Relaxed structures from a DFT study of these cases:
- solid Zr(C17H29)(C7H7) (C17H29 has SMILES CC(C)(C)c1cc(C(C)(C)C)[c-](C(C)(C)C)c1, C7H7 has SMILES C1=CC=C[CH-]C=C1); molecular crystal
- gaseous Zr(C17H29)(C7H7) (C17H29 has SMILES CC(C)(C)c1cc(C(C)(C)C)[c-](C(C)(C)C)c1, C7H7 has SMILES C1=CC=C[CH-]C=C1)

They can include metastable forms, forms that only their symmetry keeps from distorting, and reference structures, such as a clean host or a free molecule. Many lattices were held, and may come from another functional.

The crystal (Zr(C17H29)(C7H7)), relaxed in rev-vdW-DF2 with the lattice free:
{"group": "P2_1/c", "cell": {"a": 9.952, "b": 20.988, "c": 12.889, "beta": 129.51}, "sites": [["C", "4e", 0.0158, 0.5819, 0.3311], ["C", "4e", 0.0271, 0.6165, 0.522], ["C", "4e", 0.05, 0.1948, 0.1562], ["C", "4e", 0.0693, 0.1255, 0.1287], ["C", "4e", 0.1063, 0.599, 0.9353], ["C", "4e", 0.2538, 0.5276, 0.235], ["C", "4e", 0.2597, 0.1065, 0.2116], ["C", "4e", 0.278, 0.5482, 0.8746], ["C", "4e", 0.2783, 0.6005, 0.9589], ["C", "4e", 0.2819, 0.665, 0.9036], ["C", "4e", 0.2896, 0.7341, 0.196], ["C", "4e", 0.2911, 0.695, 0.2877], ["C", "4e", 0.2918, 0.0489, 0.6041], ["C", "4e", 0.3111, 0.242, 0.0324], ["C", "4e", 0.3295, 0.0604, 0.1765], ["C", "4e", 0.3854, 0.0014, 0.7227], ["C", "4e", 0.3884, 0.2006, 0.9948], ["C", "4e", 0.3922, 0.2276, 0.6592], ["C", "4e", 0.4004, 0.126, 0.3449], ["C", "4e", 0.4307, 0.7313, 0.7198], ["C", "4e", 0.4338, 0.6803, 0.4248], ["C", "4e", 0.4431, 0.5924, 0.1061], ["C", "4e", 0.4888, 0.5498, 0.2133], ["C", "4e", 0.4889, 0.5419, 0.6495], ["H", "4e", 0.0026, 0.108, 0.6723], ["H", "4e", 0.0075, 0.5314, 0.3501], ["H", "4e", 0.0292, 0.5659, 0.5462], ["H", "4e", 0.0352, 0.1441, 0.9459], ["H", "4e", 0.0489, 0.087, 0.2766], ["H", "4e", 0.0807, 0.5531, 0.9604], ["H", "4e", 0.0885, 0.706, 0.3982], ["H", "4e", 0.1018, 0.2284, 0.1237], ["H", "4e", 0.1039, 0.6365, 0.9941], ["H", "4e", 0.1201, 0.2029, 0.2641], ["H", "4e", 0.1544, 0.5942, 0.3901], ["H", "4e", 0.1548, 0.5574, 0.1485], ["H", "4e", 0.1589, 0.6715, 0.8004], ["H", "4e", 0.1632, 0.554, 0.7678], ["H", "4e", 0.1633, 0.6327, 0.5825], ["H", "4e", 0.1673, 0.7351, 0.0927], ["H", "4e", 0.1697, 0.6698, 0.2445], ["H", "4e", 0.1697, 0.2477, 0.9575], ["H", "4e", 0.1863, 0.0106, 0.7447], ["H", "4e", 0.1887, 0.0267, 0.507], ["H", "4e", 0.2307, 0.0866, 0.6213], ["H", "4e", 0.2549, 0.0358, 0.0802], ["H", "4e", 0.2762, 0.0003, 0.4058], ["H", "4e", 0.2963, 0.7051, 0.9649], ["H", "4e", 0.2985, 0.1792, 0.8947], ["H", "4e", 0.3043, 0.202, 0.6682], ["H", "4e", 0.3229, 0.5574, 0.326], ["H", "4e", 0.3842, 0.0722, 0.5962], ["H", "4e", 0.3875, 0.6679, 0.8979], ["H", "4e", 0.3902, 0.5658, 0.6494], ["H", "4e", 0.3918, 0.1615, 0.402], ["H", "4e", 0.3949, 0.5522, 0.883], ["H", "4e", 0.4037, 0.7089, 0.6317], ["H", "4e", 0.4068, 0.645, 0.4718], ["H", "4e", 0.422, 0.5133, 0.5569], ["H", "4e", 0.4349, 0.0789, 0.8536], ["Zr", "4e", 0.4729, 0.1639, 0.2026]]}

A free molecule (24 C, 36 H and 1 Zr atoms), relaxed in rev-vdW-DF2:
61
pbc="F F F"
H 3.631 -1.373 -1.215
H 3.464 -2.427 -2.635
H 2.444 -2.704 -1.196
H 1.81 0.783 -3.707
H 3.149 -0.348 -4.057
H 3.213 0.702 -2.612
H 0.399 -2.599 -2.806
H 1.517 -2.269 -4.159
H 0.165 -1.162 -3.835
H 3.114 1.61 1.586
H 2.529 0.183 2.494
H 2.635 1.766 3.293
H -0.127 3.526 1.649
H 1.51 3.475 0.957
H 1.282 3.62 2.721
H -1.006 1.289 2.96
H 0.337 1.726 4.041
H 0.242 0.088 3.345
H -1.858 2.698 1.781
H -2.737 1.161 1.56
H -3.428 2.692 0.968
H -2.405 3.917 -0.974
H -1.105 3.155 -1.932
H -0.745 3.833 -0.329
H -3.165 0.248 -0.833
H -2.636 1.225 -2.231
H -3.849 1.872 -1.116
H -1.772 -1.465 3.269
H -3.406 -1.381 1.553
H 0.372 -2.485 3.233
H -3.3 -2.303 -0.638
H 1.417 -3.67 1.458
H -1.54 -3.539 -1.634
H 0.553 -4.159 -0.703
H 2.49 -0.198 0.353
H -0.886 0.189 -2.327
C 2.904 -1.929 -1.828
C 2.546 0.102 -3.251
C 0.923 -1.803 -3.357
C 2.392 1.266 2.342
C 0.89 3.147 1.806
C 0.066 1.155 3.137
C -2.49 2.127 1.091
C -1.5 3.29 -0.913
C -2.929 1.269 -1.172
C 1.839 -0.996 -2.425
C 0.94 1.612 1.951
C -1.842 1.918 -0.286
C -1.54 -2.043 2.373
C -2.525 -1.988 1.336
C -0.249 -2.656 2.351
C -2.463 -2.545 0.02
C 0.382 -3.37 1.283
C -1.402 -3.293 -0.58
C -0.138 -3.661 -0.02
C 1.527 0.094 -0.056
C -0.24 0.294 -1.459
C 1.046 -0.295 -1.334
C 0.577 0.939 0.611
C -0.565 1.058 -0.286
Zr -0.455 -1.368 0.383
